{"formula": "MgFe4Rh5", "sg": "P4/mmm, tetragonal", "xc": "DFT (LDA)", "mean density of states in a window of roughly ±0.2 eV centred on EF [states/eV per atom]": 0.780, "spin polarization near the Fermi level [%]": -57.71, "largest single-site spin moment (m_max) [Bohr magnetons]": 3.106}
{"formula": "Zr4C3Si", "sg": "P63/mmc, hexagonal", "case": "neutral interstitial H, supercell of 64 atoms", "xc": "r2SCAN-L", "remark": "doubtful", "mean density of states in a window of roughly ±0.4 eV centred on EF [states/eV per atom]": 0.220}
{"formula": "potassium trifluorostannate(II) (KSnF3)", "sg": "R-3, rhombohedral", "xc": "DFT-PBEsol", "C13 [GPa]": 7.25, "C33 [GPa]": 27.75, "C44 [GPa]": 8.57, "polycrystalline Poisson's ratio ν (Hill average)": 0.309, "longitudinal sound speed in the polycrystalline material [km/s]": 2.756, "polycrystalline transverse sound velocity [km/s]": 1.450}
{"formula": "(100)-oriented BaMgO2 surface", "sg": "P4/nmm, tetragonal", "case": "film 7.8 angstroms in thickness", "xc": "DFT-r2SCAN", "E_vac − E_CBM [eV]": 0.94}
{"formula": "Al4PAs3", "sg": "P-4m2, tetragonal", "case": "Cd substitutional on Al (next to 4 As), site fraction 1/16", "xc": "mBEEF", "remark": "doubtful: it includes the strain energy of another functional's geometry", "energy of substitution [eV]": 1.92}
{"formula": "Zr2WGe2", "sg": "P4/mbm, tetragonal", "xc": "DFT-PBEsol", "bulk modulus [GPa]": 174}
{"formula": "C-type yttrium(III) oxide", "case": "Ba substitutional on Y (site 1 of 2), site fraction 1/16", "xc": "r2SCAN+rVV10", "net spin magnetisation per cell [Bohr magnetons]": 1, "largest single-site spin moment (m_max) [Bohr magnetons]": 0.088}
{"formula": "(100)-oriented Ra2TeF2 surface", "sg": "I4/mmm, tetragonal", "case": "film 8.9 angstroms in thickness", "xc": "HSE12s", "theoretical minimum vertical band gap [eV]": 0.838}